Simulation summary

When Hf$_{2}$ZrNi$_{4}$P$_{4}$ (Pm) is calculated with r2SCAN, the number of 3p electrons per phosphorus atom in filled states is 3.8 and the occupied P 3p band center relative to the Fermi level is -4.77 eV.

When C$_{8}$H$_{16}$N$_{4}$O$_{2}$ (P2$_{1}$/c) is calculated with r2SCAN+rVV10, the number of 2p electrons per nitrogen atom in filled states is 3.5 and the mean energy of the filled nitrogen 2p states measured from the valence band edge is -4.58 eV.